First-principles data

Compound; Space group; Case; Theory; Remark; Result
NiAs-type ScTe; P6_3/mmc; -; HSE12s; -; density of electronic states g(E) within roughly 0.4 eV on either side of the Fermi level 0.535 states/eV per atom
Au5Al; -; slab model of the (10-10) surface, ~13 Å slab cut parallel to the {11-20} planes of the hexagonal parent structure; HISS; doubtful; E_vac − E_F 4.93 eV
Cs2MnBr6; Fm-3m; -; EV93; doubtful; directionally averaged hole effective mass (harmonic mean) 1.763 m_0
Ba4NiO6; R-3c; neutral Ni interstitial, 44-atom cell, from the pure elements; HSE06; -; formation energy -0.48 eV
Sr2CaInN; P4/mmm; La_Sr center, 1 in every 16 substituted; MACE-MPA-0 (machine-learned potential); -; energy of substitution -1.45 eV
Mg2Rh; -; slab model of the (110) surface, thickness ≈ 11 Å; PBEsol; -; "lattice constant a 4.472 Å; b 10.07 Å; average nearest-neighbor distance 2.632 Å; thickness d from the bottommost to the topmost atom 9.049 Å"
Mg2Cd4Se3Te3; Cm; In_Mg center (next to 3 Se and 1 Te), 1 in every 6 substituted; HSE06; -; energy of substitution 2.23 eV
MgHg4STe4; Cm; -; r2SCAN; -; "lattice constant a 7.862 Å; b 4.565 Å; c 18.70 Å; density 6.840 g/cm3; average nearest-neighbor distance 2.747 Å; mean bond length at the Te site for 4-fold coordination 2.818 Å"
Be2ZnTe3; Cc; (010) surface, 18.3 Å film; mBEEF; -; electron affinity 3.28 eV
(10-10)-oriented MnCoGe surface; P-62m; 5.3 Å thick; r2SCAN; -; surface energy σ 1.69 J/m^2
WCo; R-3m; -; EAM (force field); -; volume 14.4 A^3/atom
CuAgAl2S3Te; P1; -; LDA; -; volume 20.7 A^3/atom
Sn3Ge4Si5; P1; neutral v_Ge center (site 4 of 4), 24-atom simulation cell, with respect to the elemental phases; r2SCAN; -; formation energy 1.83 eV
Al8C3N4; R-3m; Si_Al center (next to 3 C), 12.5% Si-doped; r²SCAN-L; -; density of electronic states g(E) within roughly 0.4 eV on either side of the Fermi level 0.126 states/eV per atom
Ta2NbW3; Cmmm; -; PBEsol; -; "density of electronic states g(E) within roughly 0.4 eV on either side of the Fermi level 0.724 states/eV per atom; G_VRH 80.46 GPa; E_VRH 218.7 GPa; VRH Poisson's ratio 0.359; longitudinal sound velocity v_l (polycrystalline) 4.657 km s⁻¹; speed of sound (shear waves, polycrystal) 2.182 km s⁻¹"
HfRhCuZn; F-43m; (110) surface, 8.7 Å film; r²SCAN+SOC; doubtful: it includes the strain energy of another functional's geometry; surface energy σ 1.64 J/m^2